Simulation summary

crystal	space group	method	result
Na2InCrF8	Cmmm	r2SCAN+U	In 5s orbital occupancy per atom 0.4; band center ε_5s − E_VBM of occupied In states -6.16 eV; In 5p orbital occupancy per atom 0.5; band center ε_5p − E_VBM of occupied In states -4.59 eV; Cr 3d orbital occupancy per atom 3.8; band center ε_3d − E_VBM of occupied Cr states -2.11 eV
C13H19ClINO	P-1	r2SCAN+rVV10	N 2p orbital occupancy per atom 3.5; band center ε_2p − E_VBM of occupied N states -8.04 eV; I 5p orbital occupancy per atom 5.7; band center ε_5p − E_VBM of occupied I states -0.28 eV; Cl 3p orbital occupancy per atom 5.1; band center ε_3p − E_VBM of occupied Cl states -3.72 eV
BaCaZnSb2	Cmc2_1	r2SCAN+rVV10	Ba 5p orbital occupancy per atom 6.0; band center ε_5p − E_VBM of occupied Ba states -13.90 eV; Zn 3d orbital occupancy per atom 10; band center ε_3d − E_VBM of occupied Zn states -7.37 eV; Sb 5s orbital occupancy per atom 1.8; band center ε_5s − E_VBM of occupied Sb states -9.03 eV
RhSnAs	P2_1/c	r2SCAN	As 4s orbital occupancy per atom 1.7; band center ε_4s − EF of occupied As states -11.08 eV; As 4p orbital occupancy per atom 3.3; band center ε_4p − EF of occupied As states -3.38 eV
Ra2Cu(PO4)2	C2/m	r2SCAN+U	Cu 3d orbital occupancy per atom 9.2; band center ε_3d − E_VBM of occupied Cu states -3.34 eV; P 3p orbital occupancy per atom 1.1; band center ε_3p − E_VBM of occupied P states -4.69 eV; O 2p orbital occupancy per atom 5.1; band center ε_2p − E_VBM of occupied O states -2.54 eV
La2PN	P2/c	r2SCAN	La 5d orbital occupancy per atom 1.8; band center ε_5d − E_VBM of occupied La states -2.32 eV; La 4f orbital occupancy per atom 0.2; band center ε_4f − E_VBM of occupied La states -1.46 eV; P 3p orbital occupancy per atom 3.9; band center ε_3p − E_VBM of occupied P states -1.41 eV
Ca2Ni3RuAs4	P-4m2	r2SCAN	As 4p orbital occupancy per atom 3.9; band center ε_4p − EF of occupied As states -4.32 eV
LiSr4Si4N8F	P4nc	r2SCAN	Si 3p orbital occupancy per atom 1.2; band center ε_3p − E_VBM of occupied Si states -5.11 eV; N 2p orbital occupancy per atom 4.7; band center ε_2p − E_VBM of occupied N states -2.82 eV; F 2p orbital occupancy per atom 5.8; band center ε_2p − E_VBM of occupied F states -6.03 eV
SrPd4Ga2Al	R-3m	r2SCAN	Al 3p orbital occupancy per atom 2.0; band center ε_3p − EF of occupied Al states -4.57 eV
SrAgAl2	R3m	r2SCAN	Ag 4d orbital occupancy per atom 9.7; band center ε_4d − EF of occupied Ag states -5.83 eV; Al 3p orbital occupancy per atom 2.7; band center ε_3p − EF of occupied Al states -2.56 eV
Rb2YP2S7	C2	r2SCAN+rVV10	Rb 4p orbital occupancy per atom 6.0; band center ε_4p − E_VBM of occupied Rb states -10.08 eV; Y 4d orbital occupancy per atom 1.7; P 3p orbital occupancy per atom 2.9; S 3p orbital occupancy per atom 4.7; band center ε_3p − E_VBM of occupied S states -2.18 eV
IrO3	R-3c	r2SCAN	Ir 5d orbital occupancy per atom 6.2; band center ε_5d − EF of occupied Ir states -4.94 eV; O 2p orbital occupancy per atom 4.7; band center ε_2p − EF of occupied O states -3.99 eV
BaAlSn3	Cmcm	r2SCAN	Sn 5p orbital occupancy per atom 2.8; band center ε_5p − EF of occupied Sn states -2.84 eV
manganese borohydride	I4_1/acd	r2SCAN	Mn 3d orbital occupancy per atom 5.3; band center ε_3d − E_VBM of occupied Mn states -1.59 eV; B 2p orbital occupancy per atom 2.8; band center ε_2p − E_VBM of occupied B states -2.65 eV; H 1s orbital occupancy per atom 1.0; band center ε_1s − E_VBM of occupied H states -3.89 eV
HgGeSe	P3m1	r2SCAN+rVV10	Hg 5d orbital occupancy per atom 10; band center ε_5d − E_VBM of occupied Hg states -6.32 eV; Ge 4s orbital occupancy per atom 1.8; band center ε_4s − E_VBM of occupied Ge states -7.37 eV; Ge 4p orbital occupancy per atom 2.2; Se 4p orbital occupancy per atom 4.3
CuTeF6	Cc	r2SCAN+U	F 2p orbital occupancy per atom 5.6; band center ε_2p − E_VBM of occupied F states -3.45 eV
La2NiAl6Si4	R-3m	r2SCAN	La 5d orbital occupancy per atom 2.2; band center ε_5d − EF of occupied La states -2.71 eV; La 4f orbital occupancy per atom 0.2; band center ε_4f − EF of occupied La states -1.90 eV; Ni 3d orbital occupancy per atom 8.9; band center ε_3d − EF of occupied Ni states -2.38 eV
Nb2AuSn	I4/mmm	r2SCAN	Nb 4d orbital occupancy per atom 4.4; band center ε_4d − EF of occupied Nb states -2.29 eV; Au 5d orbital occupancy per atom 9.5; band center ε_5d − EF of occupied Au states -5.68 eV; Sn 5s orbital occupancy per atom 1.3; band center ε_5s − EF of occupied Sn states -8.69 eV
C10H17BN4O5	P2_1	r2SCAN+rVV10	C 2p orbital occupancy per atom 2.5; band center ε_2p − E_VBM of occupied C states -5.05 eV; H 1s orbital occupancy per atom 0.6; band center ε_1s − E_VBM of occupied H states -5.11 eV; B 2p orbital occupancy per atom 2.4; band center ε_2p − E_VBM of occupied B states -2.97 eV
Ac2CoRhO6	P2_1/c	r2SCAN+U	Ac 5f orbital occupancy per atom 0.4; band center ε_5f − EF of occupied Ac states -3.36 eV; O 2p orbital occupancy per atom 4.8; band center ε_2p − EF of occupied O states -3.31 eV
C15H10ClNOS2	P-1	r2SCAN+rVV10	N 2p orbital occupancy per atom 3.5; band center ε_2p − E_VBM of occupied N states -3.68 eV; S 3p orbital occupancy per atom 3.8; band center ε_3p − E_VBM of occupied S states -2.78 eV; Cl 3p orbital occupancy per atom 5.1; band center ε_3p − E_VBM of occupied Cl states -3.00 eV
Ca2Pd3PtAs4	P-4m2	r2SCAN	Pd 4d orbital occupancy per atom 9.2; band center ε_4d − EF of occupied Pd states -3.62 eV; Pt 5d orbital occupancy per atom 9.0; band center ε_5d − EF of occupied Pt states -3.52 eV; As 4s orbital occupancy per atom 1.7; band center ε_4s − EF of occupied As states -11.46 eV
Sr2Pd9Sn4	P-3m1	r2SCAN	Pd 4d orbital occupancy per atom 9.4; band center ε_4d − EF of occupied Pd states -3.01 eV; Sn 5s orbital occupancy per atom 1.4; band center ε_5s − EF of occupied Sn states -7.92 eV; Sn 5p orbital occupancy per atom 2.8; band center ε_5p − EF of occupied Sn states -3.35 eV
YSc2Ir9	R-3m	r2SCAN	Y 4d orbital occupancy per atom 2.1; band center ε_4d − EF of occupied Y states -3.03 eV; Sc 3d orbital occupancy per atom 1.8; band center ε_3d − EF of occupied Sc states -2.45 eV; Ir 5d orbital occupancy per atom 7.9; band center ε_5d − EF of occupied Ir states -3.31 eV